Simulation summary

Q: What does r2SCAN meta-GGA give for CuMnNaSe2 (Cm) (+0.8% biaxial strain in the (001) plane) (remark: doubtful)?
A: The hole mass (harmonic mean over directions) is 0.451 m_e.

Task: estimate the GGA-PBEsol result for Bi2InS4I (C2/m) (remark: doubtful).
Answer: hole mass (harmonic mean over directions) 0.702 m_e

Q: What does r2SCAN meta-GGA give for B2CaTe4 (I4/m)?
A: The hole mass (harmonic mean over directions) is 0.562 m_e.

Q: What does r2SCAN meta-GGA give for Sr2LiAuO4 (P4/mmm) (remark: doubtful: two programs disagree under PBEsol)?
A: The hole mass (harmonic mean over directions) is 1.340 m_e.

Task: estimate the r²SCAN+rVV10 result for K2CdSiTe4 (Fmm2) (+1.5% biaxial strain in the (010) plane).
Answer: hole mass (harmonic mean over directions) 0.629 m_e, energy relative to the unstrained cell 2.298 meV/atom and mean in-plane stress, positive in tension 0.736 GPa

Q: What does vdW-DF give for Mg5Se4Te (Immm)?
A: The hole mass (harmonic mean over directions) is 0.449 m_e.

Task: estimate the r2SCAN meta-GGA result for Al2K2S3Te (C2) (on the lattice of Ag2Al2S3Te).
Answer: hole mass (harmonic mean over directions) 0.894 m_e

Task: estimate the r2SCAN meta-GGA result for AlRbS2 (Immm).
Answer: hole mass (harmonic mean over directions) 1.313 m_e and median energy of the optical transitions 7.783 eV

Q: What does GGA-PBEsol give for MgMnO6Te (P312) (at 2 GPa) (remark: not the ground state)?
A: The hole mass (harmonic mean over directions) is 2.920 m_e, the largest spin moment on one atom is 2.638 μB, the magnetocrystalline anisotropy (positive for an easy axis) is 0.014 meV/atom, the magnetocrystalline anisotropy per volume (positive for an easy axis) is 0.216 MJ/m³ and the orbital moment of the most magnetic element is -0.020 μB.

Q: What does DFT-LDA give for Zr3Br2Cl4 (P3m1)?
A: The hole mass (harmonic mean over directions) is 0.633 m_e.

Q: What does r²SCAN+SOC give for CaGe2S3 (P-3m1)?
A: The hole mass (harmonic mean over directions) is 0.206 m_e.

Q: What does r²SCAN+D4 give for C10H10F6IN2P (C2/m) (-1.5% biaxial strain in the (100) plane) (remark: doubtful)?
A: The hole mass (harmonic mean over directions) is 1.726 m_e.

Q: What does WC give for F8TlV (Amm2) (+1% uniaxial strain along [001])?
A: The hole mass (harmonic mean over directions) is 0.963 m_e.

Q: What does rVV10 give for Br4C6O6Ru2 (C2/m) (+2.4% shear strain between [100] and [010]) (remark: doubtful)?
A: The hole mass (harmonic mean over directions) is 5.444 m_e.

Q: What does optB88-vdW give for CsH5KN (Cm) (remark: doubtful)?
A: The hole mass (harmonic mean over directions) is 7.180 m_e.

Q: What does SCAN give for HfMo2S8 (P-3m1) (remark: doubtful)?
A: The hole mass (harmonic mean over directions) is 0.821 m_e.

Task: estimate the r²SCAN+D3(BJ) result for BrOSb (P4/nmm) (+1.5% biaxial strain in the (001) plane).
Answer: hole mass (harmonic mean over directions) 0.740 m_e, energy relative to the unstrained cell 4.543 meV/atom and mean in-plane stress, positive in tension 2.465 GPa

Q: What does mBEEF give for Ga3N8Sc5 (P2/m)?
A: The hole mass (harmonic mean over directions) is 0.554 m_e.

Task: estimate the r²SCAN+D4 result for C2N2Te (Cmce).
Answer: hole mass (harmonic mean over directions) 1.194 m_e

Task: estimate the vdW-DF-C09 result for CsSbSn (P63mc).
Answer: hole mass (harmonic mean over directions) 0.203 m_e, shear modulus (Hill average) 13.80 GPa, Young's modulus (Hill average) 34.88 GPa, elastic constant C11 40.54 GPa and elastic constant C12 18.22 GPa

Q: What does rev-vdW-DF2 give for AuC6F5 (Cmcm) (remark: doubtful)?
A: The hole mass (harmonic mean over directions) is 0.729 m_e.

Task: estimate the r²SCAN+D3(BJ) result for Bi3O2Se3 (I4/mmm).
Answer: hole mass (harmonic mean over directions) 0.789 m_e

Task: estimate the GGA-PBEsol result for WGeO4 (Pnna) (+2% biaxial strain in the (001) plane, other dimensions held) (remark: doubtful).
Answer: hole mass (harmonic mean over directions) 2.864 m_e

Task: estimate the DFT-LDA result for 15R-SiC (R3m) (+1.6% uniaxial strain along [1-100], other dimensions held).
Answer: hole mass (harmonic mean over directions) 0.594 m_e
In the lab, unstrained SiC (6H, P63mc) shows a hole mass of 1 m_e (single overall value).

Q: What does OFR2 give for CsNa2Sb (Fm-3m)?
A: The hole mass (harmonic mean over directions) is 0.275 m_e.

Q: What does r2SCAN meta-GGA give for cubic Hf3N4 (I-43d) (+2.4% uniaxial strain along [111])?
A: The hole mass (harmonic mean over directions) is 0.569 m_e, the energy relative to the unstrained cell is 4.579 meV/atom and the uniaxial stress, positive in tension is 5.323 GPa.

Q: What does r²SCAN+D3(BJ) give for AlGaSe2 (Cm)?
A: The hole mass (harmonic mean over directions) is 0.404 m_e.

Q: What does GGA-PBEsol give for F6MnTi (R-3) (remark: doubtful)?
A: The hole mass (harmonic mean over directions) is 1.567 m_e.

Q: What does GGA-PBEsol give for BrI2Li3 (Imm2) (remark: doubtful)?
A: The hole mass (harmonic mean over directions) is 1.159 m_e.

Q: What does r²SCAN+rVV10 give for CI3F (Pnma) (at 3 GPa) (remark: doubtful)?
A: The hole mass (harmonic mean over directions) is 0.845 m_e.

Task: estimate the r²SCAN+rVV10 result for C18H10Cl2 (P-1) (at 6 GPa).
Answer: hole mass (harmonic mean over directions) 1.663 m_e

Task: estimate the TASK result for In2MgO6Si (R-3) (on the lattice of MgY2SiO6).
Answer: hole mass (harmonic mean over directions) 2.004 m_e